When Au on Si's site next to interstitial O in diamond cubic Si in Fd-3m (charge +1, Cs symmetry) is calculated with r2SCAN, the mean distance from O to 2 Si neighbours (for the defect's O, 64-site cell, one k-point) is 1.631 Å and the net spin moment is 0 μB.

We ran r2SCAN on a silicon antisite on the carbon site adjacent to an oxygen atom occupying a carbon lattice site in 4H-silicon carbide in P63mc (polytype 4H, defect charge 0, local symmetry C1) and found that its mean distance from O to 2 Si neighbours (for the defect's O) is 1.666 Å and its net spin moment is 0 μB.

We ran HSE06 at r2SCAN's lattice on an oxygen atom occupying a nitrogen lattice site adjacent to a carbon atom occupying a silicon lattice site in beta-silicon nitride in P63/m (defect charge -2, C1 point symmetry) and found that its mean distance from O to 2 Si neighbours (for the defect's O) is 1.614 Å and its mean distance from C to 2 N neighbours (for the defect's C) is 1.455 Å.